Simulation summary

According to r2SCAN+rVV10, a surface Zr atom (bonded to 6 O, and to C of the adsorbate; 1.2 Å below the adsorbate-free surface's top heavy atom) beside the adsorbed product of the step O-Zr(NMe2)3* → O-Zr(NMe2)(NMeCH2)* + HNMe2 (earlier: Zr(NMe2)4 binds at O-H and loses NMe2 as HNMe2) on hydroxylated m-ZrO2(-111) slab with 4.5 bridge-bonded OH per nm² of surface (surface concentration Γ = 0.75 nm⁻²) (remark: the product may have lower forms) has a shortest Zr–O bond length of 2.08 Å, a longest Zr-O bond distance of 2.24 Å and a bond length between surface Zr and adsorbate C of 2.55 Å.